DFT results

According to HSE06 ΔSCF on r2SCAN geometries, a P_In-Si_In pair in zincblende InP (space group F-43m) (charge +1, atom: In with 4 P at 2.54 to 2.64 Å, 4.1 Å from the defect) (remark: such values missed their lab check, which had only other elements; one k-point can split like atoms by about 0.3 eV) has an In 3d core-level shift relative to the perfect crystal of 0.47 eV.

At the r2SCAN ΔSCF level, an In atom (neighbours O at 2.06, 2.11, 2.15, 2.37 and 2.57 Å; H at 1.85 Å; nearest metal Ga at 3.28 Å; 1.85 Å from the defect) at interstitial H (charge -1; as H on metal; nearest metals In at 1.9 Å, In at 1.9 Å, Ga at 2.6 Å, In at 3.2 Å and Ga at 3.3 Å) in amorphous In-Ga oxide (In:Ga = 2:1) (remark: not checked against measurements; a learned potential made the glass; usually not the lowest form at this charge; includes a lasting rearrangement of the glass; without the cell's charged background, about 0.2 eV higher per unit of positive charge) shows an In 3d BE shift vs. mean In BE of the defect-free film of -0.29 eV.

According to HSE06 ΔSCF on r2SCAN geometries, an In atom (with a share of the trapped electrons; neighbours O at 2.14, 2.16, 2.21 and 2.26 Å; nearest metal In at 3.22 Å; 2.03 Å from the defect) at an O vacancy with one H 4.4 Å away (charge -1; as H on metal; the missing O was bonded to 2 In and 2 Zn; the metals nearest to the vacant site are In at 1.8 Å, In at 2.0 Å, Zn at 2.2 Å, Zn at 3.2 Å and In at 3.5 Å) in amorphous In-Zn mixed oxide with a molar In-to-Zn ratio of 2:1 (remark: not checked against measurements; a learned potential made the glass; the structure isn't a minimum in HSE06; it may ionize in a larger cell; metals trap two of the electrons, and in HSE06 such forms are almost never as stable as charge +1; without the cell's charged background, about 0.2 eV higher per unit of positive charge) has an In 3d BE shift vs. mean In BE of the defect-free film of -0.39 eV.

According to HSE06 ΔSCF, an In atom (bonded to 5 O at 1.98 to 2.42 Å; 4.8 Å from the defect's centre; 0.6 Å into the amorphous SiO2 from the interface) at an O vacancy with added S (charge +6; 2.8 Å into the amorphous InGaZnO4 from the interface) in a stack of a-SiO2-coated a-InGaZnO4 (remark: atoms' shifts narrowly missed their lab check; one small model of the interface; includes a wider rearrangement of the stack; an unsure alignment; atoms move off their sites; the passivant doesn't stay bonded at the defect) has an In 3d core-level shift (CLS) referenced to the same atom in the defect-free cell of 1.31 eV.

At the LAK ΔSCF on r2SCAN geometries level, an In atom (with a share of the trapped electrons; neighbours O at 2.06, 2.18 and 2.19 Å; nearest metal In at 2.74 Å; 4.54 Å from the defect) at interstitial H (charge -1; as a hydroxyl; nearest metals Zn at 2.4 Å, Zn at 2.5 Å, Ga at 2.5 Å, In at 2.8 Å and Ga at 3.0 Å) in amorphous In-Ga-Zn oxide (In:Ga:Zn = 2:1:3) (remark: not checked against measurements; a learned potential made the glass; metals trap two of the electrons, and in HSE06 such forms are almost never as stable as charge +1; includes a lasting rearrangement of the glass; without the cell's charged background, about 0.2 eV higher per unit of positive charge) shows an In 3d BE shift vs. mean In BE of the defect-free film of -0.07 eV.

At the HSE06 ΔSCF on r2SCAN geometries level, an In atom (neighbours O at 2.06, 2.08, 2.18, 2.18 and 2.23 Å; nearest metal Ga at 3.12 Å; 1.93 Å from the defect) at an O vacancy (charge +2; the missing O was bonded to 1 In and 2 Ga; nearest metals In at 1.9 Å, Ga at 2.0 Å, Ga at 2.6 Å, Ga at 2.7 Å and In at 3.3 Å) in amorphous In-Ga oxide (In:Ga = 1:5) (remark: not checked against measurements; a learned potential made the glass; includes a lasting rearrangement of the glass; without the cell's charged background, about 0.2 eV higher per unit of positive charge) shows an In 3d BE shift vs. mean In BE of the defect-free film of 0.30 eV.

At the LAK ΔSCF on r2SCAN geometries level, an In atom (with a share of the trapped electrons; neighbours O at 2.06, 2.15 and 2.16 Å; nearest metal In at 2.87 Å; 1.28 Å from the defect) at an O vacancy with one H 4.0 Å away (charge -1; as H on metal; the missing O was bonded to 2 In and 2 Zn; the metals nearest to the vacant site are In at 1.3 Å, In at 1.7 Å, In at 2.8 Å, Zn at 3.8 Å and Ga at 3.8 Å) in amorphous 3:1:2 indium-gallium-zinc oxide (remark: not checked against measurements; a learned potential made the glass; metals trap two of the electrons, and in HSE06 such forms are almost never as stable as charge +1; without the cell's charged background, about 0.2 eV higher per unit of positive charge) shows an In 3d BE shift vs. mean In BE of the defect-free film of -0.55 eV.

According to r2SCAN ΔSCF, an In atom (neighbours O at 2.13, 2.16, 2.16, 2.21 and 2.22 Å; H at 1.89 Å; nearest metal In at 3.01 Å; 1.89 Å from the defect) at two interstitial H from a split H2 (charge 0; as one H on metal and a hydroxyl; the metals nearest to either H are In at 1.9 Å, In at 2.1 Å, In at 2.6 Å, In at 2.6 Å and In at 3.1 Å) in amorphous In2O3 (remark: not checked against measurements; a learned potential made the glass; includes a lasting rearrangement of the glass) has an In 3d BE shift vs. mean In BE of the defect-free film of -0.25 eV.